crystal; space group; case; functional; remark; result
FeCo₃Ga₄; P4/mmm, No. 123; -; HSE12; -; "electronic density of states near the Fermi level (within about 0.4 eV) 0.238 states/eV per atom; spin polarization near EF -23.12 %; maximum local spin moment 3.154 μB"
Y₆Zn₅Al; Cmmm, No. 65; Al_Y⁰ (next to 1 Al and 7 Zn), supercell size: 36 atoms; HSE12s; -; electronic density of states near the Fermi level (within about 0.4 eV) 0.594 states/eV per atom
NbW₂Cu₂Al₄; C2/m, No. 12; -; SevenNet-l3i5 (machine-learned potential); -; bulk modulus B 176 GPa
InSnSb; P6₃mc, No. 186; Mg_In, 12.5% Mg doping; DFT (LDA); -; electronic density of states near the Fermi level (within about 0.4 eV) 0.350 states/eV per atom
Fe₂IrCo₂NiGa₂; P-4m2, No. 115; Ni_Ga⁰, supercell size: 32 atoms; DFT-PBEsol; -; "electronic density of states near the Fermi level (within about 0.4 eV) 0.730 states/eV per atom; spin polarization near EF -34.48 %; maximum local spin moment 2.807 μB"
BaCuP2O7; P-1; -; DFT-r2SCAN; doubtful; calculated widest DOS gap near the Fermi level EF 3.080 eV
Sc5Ru4Rh; P4/mmm; -; optB88-vdW; doubtful: it includes the strain energy of another functional's geometry; E_f -0.73 eV/atom
In₆P₂As₃Sb; C2, No. 5; Sb_P⁰ (site 1 of 2), 36-atom supercell, referenced to the pure elements; MACE-MPA-0+D3(BJ) (machine-learned potential); -; ΔEf 0.44 eV
Zr₆Ru₂PtSi₆; Immm, No. 71; -; PET-OMAD-S (machine-learned potential); -; "G_Hill 89.24 GPa; VRH Young's modulus 224.9 GPa; maximum phonon frequency at Γ (simulation cell) 436.3 cm⁻¹; mixing energy relative to Zr₂RuSi₂ and Zr₂PtSi₂ in the Immm structure -2.661 meV atom⁻¹; ν_VRH 0.260; longitudinal sound speed in the polycrystalline material 6.069 km/s"
PtNi₂Ag₃O₆; C2/m, No. 12; -; PET-OMat-S (machine-learned potential); -; bulk modulus B 124 GPa
MgY₂Sc (110) surface; P4mm, No. 99; film thickness 14.9 Å; DFT-r2SCAN; -; electronic density of states near the Fermi level (within about 0.2 eV) 1.528 states/eV per atom
Sc₂In₃GaN₆; Cm, No. 8; As_N (site 6 of 6), 1 of 24 replaced; DFT-r2SCAN; -; "unit-cell edge length a 10.22 angstrom; length of lattice vector b 4.637 angstrom; cell parameter along the c axis 6.503 angstrom; mean dopant-site bond length (CN = 6) 2.514 angstrom; change in cell volume per atom 4.692 %"